amorphous multicomponent oxide with In, Ga and Zn cations in a mole ratio of 2:1:3, Zn atom (bonded to 4 O; 3.62 Å from the defect) at interstitial H (charge +1; as a hydroxyl; nearest metals Zn at 2.6 Å, Ga at 2.8 Å, In at 2.8 Å, In at 2.8 Å and Ga at 2.9 Å) | DFT-r2SCAN (remark: such values missed their lab check; a learned potential made the glass; includes a lasting rearrangement of the glass) | ⁶⁷Zn quadrupole coupling C_Q (eQV_zz/h): -28.4 MHz | quadrupolar asymmetry parameter ηQ: 0.79
NH2/OH/NH-terminated a-Si2N2O (1.7, 3.4 and 3.4 groups/nm², respectively), etch step (*NH)2(*O)Si(OH) + HF(g) + HF(g) → (*NH)(*O)SiF(OH) + *NH2 + HF(g) (HF breaking the Si-N back bond, with a second HF as the proton's relay), at the Si atom initially bonded to two O (1.62, 1.66 Å) and two N (1.70, 1.73 Å), 1.73 Å bond cleaved, 1.18 nm² surface cell | rev-vdW-DF2//r²SCAN+rVV10 (remark: not checked against measurements; its edge-sharing tetrahedra may be unusually reactive; one patch of a glass that a learned potential made; one site of one small amorphous model; the surface is metastable, as it has a lower form) | ΔE (separated reactants → separated products): -1.06 eV | ΔE (separated reactants → adsorbed products): -1.56 eV | desorption energy of the gas-phase product: 0.50 eV
clean (1-102) facet of α-phase Al2O3, ordered monolayer of the amine C4H11N (R-NH2 → RNH2*, R = butyl), 4.11 × 10¹⁴ molecules/cm², 1 per cell | optB88-vdW on rev-vdW-DF2 geometries (remark: this kind of calculation missed its lab check; such changes were mostly too negative) | WF shift vs. uncoated substrate (flat-band vacuum-level step): -2.23 eV
non-crystalline In-Ga oxide of metal composition In:Ga = 1:1, O atom (bonded to 1 In and 2 Ga at 1.89 to 2.10 Å), defect-free, melt-quenched sample 6 | LAK on r²SCAN geometries (remark: such values missed their lab check; a learned potential made the glass) | ¹⁷O quadrupole coupling constant (C_Q): 5.58 MHz
p(2×2)-reconstructed Si(100) (initially bare, buckled dimers) after an uptake of 13.5 F atoms nm⁻², one impact of a neutral 5 eV Cl atom, incidence along the normal, b = 1.30 Å to F at height 0.8 Å above the top and b = 1.50 Å to F at height 0.6 Å above the top, aimed 0.1 Å from the highest Si atom, slab at 0 K, depths referenced to the host's highest atom, positive below, negative above | r²SCAN molecular dynamics (remark: one trajectory, not a mean) | projectile's kinetic energy 116.3 fs into the simulation: 0.40 eV | projectile's kinetic energy 158.7 fs into the simulation: 0.23 eV | projectile's kinetic energy 201.5 fs into the simulation: 0.34 eV | projectile's kinetic energy 242.1 fs into the simulation: 0.34 eV
the product complex of the gas-phase ligand exchange RuOF4 + Zn(C2H5)2 → RuO(C2H5)F3 + Zn(C2H5)F, singlet | r²SCAN-D4//ωB97X-D3(BJ) (remark: not checked against measurements) | enthalpy at 298 K with respect to the infinitely separated reactants: -257.9 kJ mol⁻¹
Rh_4 cluster on the clean m-WO3(001) surface, lowest-energy structure found, unreacted with the surface | DFT-PBEsol (remark: the same calculation in r2SCAN+rVV10 missed its lab check; an atom lies within the surface) | energy cost of splitting off one atom as an isolated adatom: 1.13 eV
amorphous multicomponent oxide with In, Ga and Zn cations in a mole ratio of 5:1:3, O atom (bonded to 4 In; 3.09 Å from the defect) at an O vacancy holding two H (charge 0; as two H on metals; the missing O was bonded to 2 In and 2 Zn; nearest metals In at 2.1 Å, Zn at 2.3 Å, In at 2.4 Å, Zn at 2.6 Å and Zn at 3.7 Å) | DFT-r2SCAN (remark: not checked against measurements; a learned potential made the glass; with the core hole its sign may differ) | initial-state chemical shift of the O 1s binding energy from its mean in the defect-free film: 0.11 eV | O 1s binding energy shift without final-state effects, relative to the same atom in the absence of the defect: -0.10 eV
otherwise clean InAs(110) surface, reaction In(CH3)2* → InCH3* + CH3* (decomposition of an adsorbed fragment; the group's CH3 moves to a surface In atom that is three or more bonds from its site, and its In atom bonds to a surface In atom that is bonded to its site) at two bonded surface atoms (In-CH3 and As-In(CH3)2), 1.57 nm² surface cell | r²SCAN+rVV10 (remark: not checked against measurements) | energy of reaction: 0.36 eV | reaction energy for forming the product at the most favorable site found: 0.13 eV
clean Cu(111) surface, C atom (in CO; bonded to O, and to 3 Cu of the surface; one of 2 alike) of the adsorbed product of the step Co(C5H5)(CO)* → Co(C5H5)* + CO* (earlier: CoCp(CO)2 dissociates at its bond to CO), 1.14 nm⁻² coverage | RPBE ΔSCF on r²SCAN+rVV10 geometries (remark: its lab check passed, but had no case like this; may be in another magnetic state; the product may have lower forms) | C 1s binding energy (referenced to the Fermi level, calibrated to one measured line): 285.53 eV
the gas-phase abstraction Ir(EtCp)(CO)2 + H → Ir(cyclo[C(CHCH3)CHCHCHCH])(CO)2 + H2 | transition-state theory with Eckart tunneling on r²SCAN-D4//ωB97X-D3(BJ) (remark: not checked against measurements) | decadic logarithm of the reaction rate constant in cm³ per molecule per second at 100 °C in the high-pressure limit: -10.5 | decadic logarithm of the reaction rate constant in cm³ per molecule per second at 200 °C in the high-pressure limit: -10.5 | decadic logarithm of the reaction rate constant in cm³ per molecule per second at 300 °C in the high-pressure limit: -10.5 | decadic logarithm of the reaction rate constant in cm³ per molecule per second at 400 °C in the high-pressure limit: -10.5
decomposition of surface-bound MoO2Br2 to surface-bound MoO2Br and Br on Mo(321) with 12.6 coadsorbed NH per nm², surface cell area 1.11 nm² | rev-vdW-DF2 (remark: this method missed its lab check on clean surfaces' barriers; the clean surface's value is doubtful) | change in transition-state energy from the clean surface, with both energies relative to the gas: 2.83 eV
O vacancy with added N near the interface of SiO2 on the (001) surface of Si (model 3), a-SiO2 side of interface 1, d = 5.6 Å | DFT-HSE06 (remark: one site in one model) | total spin magnetisation in charge state 0: 1 μ_B | distance from the N atom to its nearest bonded neighbor, Si, in the 0 charge state: 1.699 angstrom | IAO partial charge on N (charge state 0): -0.80 e | Hirshfeld spin population of the most spin-polarized atom, N, charge state 0: 0.78 μ_B
GaAs (F-43m) at a substitutional Sb doping level of 3.4×10²⁰ cm⁻³ (As-site dopant fraction x = 1.56%), non-SOC calculation, ordered array of neutral impurities, host at its undoped r2SCAN lattice constants | LAK on r²SCAN geometries (remark: the same calculation in HSE06 missed its lab check) | calculated doped-minus-undoped band gap difference using the host-like band edges: -0.012 eV
gaseous EtCpH, name: 1-ethylcyclopentadiene | binary-encounter-Bethe (BEB) theory on G0W0 levels//ωB97X-D3(BJ) (remark: not checked against measurements) | total electron impact ionisation cross-section at 70 eV: 18.4 Å² | total electron impact ionisation cross-section at 100 eV: 17.7 Å² | total electron impact ionisation cross-section at 200 eV: 13.9 Å² | total electron impact ionisation cross-section at 500 eV: 8.07 Å² | total electron impact ionisation cross-section at 1000 eV: 4.87 Å²
solid Zr(C15H28N3)(NMe2)3 (C15H28N3 has SMILES CN(C)C(=NC1CCCCC1)[N-]C1CCCCC1), hypothetical P21/c molecular crystal with 4 formula units in the primitive cell, packing taken from the Ti analog | r²SCAN-D4//rev-vdW-DF2 (remark: the same calculation in rev-vdW-DF2 missed its lab check on differences between like compounds) | energy of sublimation in the static-lattice approximation: 126.5 kJ mol⁻¹ | ΔH_sub(298 K) estimated as ΔE_static − 2RT: 121.6 kJ mol⁻¹ | dispersion component (D4) of the static energy of sublimation: 90.4 kJ mol⁻¹